DFT results

TiSn$_2$Te$_6$ (space group #12)
functional: rVV10
electronic DOS in a window of about ±0.2 eV centered on the Fermi energy: 0.688 states/eV per atom
polycrystalline shear modulus in the Voigt-Reuss-Hill approximation: 8.94 GPa
aggregate Young's modulus Y (VRH): 24.71 GPa
polycrystalline Poisson's ratio ν (Hill average): 0.383

Ga$_2$SbTe$_4$ (space group #87)
functional: r²SCAN
ΔE$_f$: -0.20 eV per atom

BaInN (space group P4/nmm)
functional: r²SCAN
lowest zone-centre optic mode frequency (negative when imaginary): 57.53 cm-1

GaPtV (space group #194)
functional: optB88-vdW
remark: not the ground state; doubtful
electronic DOS in a window of about ±0.2 eV centered on the Fermi energy: 1.152 states/eV per atom

BiCsLi4RbSb (space group No. 25), pressure: 2 GPa
functional: PBEsol+D3(BJ)
average volume per atom: 26.1 Å³ per atom

Al$_2$Co$_3$Sc (space group #123)
functional: PBEsol
bulk elastic modulus: 167 GPa

10H-SiC (space group P3m1), +1% biaxial strain in the (10-10) plane, other dimensions held
functional: r²SCAN
mean distance to the closest neighbouring atom: 1.892 Å
d$_{min}$(Si–first shell): 1.891 Å
maximum distance from Si to its first-shell neighbors: 1.911 Å

Ga$_2$InN$_2$As (space group #44)
functional: BEEF-vdW
electronic DOS in a window of about ±0.4 eV centered on the Fermi energy: 0.158 states/eV per atom